First-principles data

1. GaIr2V in P4/mmm: r²SCAN bulk modulus B 261 GPa
2. AgSrTe3Y in Cmcm: r²SCAN+rVV10 bulk modulus B 42 GPa
3. Ca2MgS4Y in P2/m: r²SCAN bulk modulus B 74 GPa
4. Ga4Ir2ScY in Amm2: r²SCAN bulk modulus B 119 GPa
5. ordered Sr0.5Ca0.5SnO3 in Pmc21: r²SCAN bulk modulus B 163 GPa
6. ordered Hf0.5Zr0.5TiP in I4mm: r²SCAN bulk modulus B 162 GPa
7. (C4H10O2N)Cl·H2O in P1: r²SCAN+rVV10 bulk modulus B 16 GPa
8. Ba2Ir2Sn in C2/c: r²SCAN bulk modulus B 67 GPa
9. fluorite-type americium(IV) oxide: r²SCAN bulk modulus B 192 GPa; vs lab value: bulk modulus 205 GPa
10. Fe15Rh in Pm-3m: r²SCAN bulk modulus B 183 GPa
11. BiCLa4Sb in Cmcm: r²SCAN+rVV10 bulk modulus B 57 GPa
12. AsCrO3ScSr2 in P4/nmm: r²SCAN bulk modulus B 89 GPa
13. C15H9BrN2O in P-1: r²SCAN+rVV10 bulk modulus B 13 GPa
14. Sr5SbP2 in I4/mcm: r²SCAN+rVV10 bulk modulus B 38 GPa
15. MgO6PtY2 in R3: r²SCAN bulk modulus B 129 GPa
16. Nb2Ni2Ru in P4/mbm: r²SCAN bulk modulus B 237 GPa
17. BaPd2InGe in P4/nmm: r²SCAN bulk modulus B 76 GPa
18. ordered Ba0.125Ca0.875 in Fm-3m: r²SCAN bulk modulus B 16 GPa
19. NiSn3Zr5 in P63/mcm: r²SCAN bulk modulus B 117 GPa
20. K2Ru(NO)(NO2)2Cl3 in P21/m: r²SCAN bulk modulus B 16 GPa
21. CaIn5PdPt in Imm2: r²SCAN bulk modulus B 72 GPa
22. AgAlCu2Se4 in I-42m: r²SCAN bulk modulus B 67 GPa
23. Ba4Ca3Sr2 in C2/m: r²SCAN bulk modulus B 11 GPa
24. B2Nb2Ru in P4/mbm: r²SCAN bulk modulus B 283 GPa
25. CuMgP in Pnma: r²SCAN bulk modulus B 101 GPa
26. AuScY in Pnma: r²SCAN bulk modulus B 81 GPa
27. O9Sc4Sr3 in R3: r²SCAN bulk modulus B 133 GPa
28. CoPtSc2 in Fm-3m: r²SCAN bulk modulus B 127 GPa
29. MnRh3Zr4 in P4/mmm: r²SCAN bulk modulus B 140 GPa
30. quadruple perovskite Cu3Fe4HoO12: r²SCAN+U bulk modulus B 212 GPa
31. Ba3Au4Zn2 in C2/m: r²SCAN bulk modulus B 45 GPa
32. Bi3SY5 in P63/mcm: r²SCAN+rVV10 bulk modulus B 72 GPa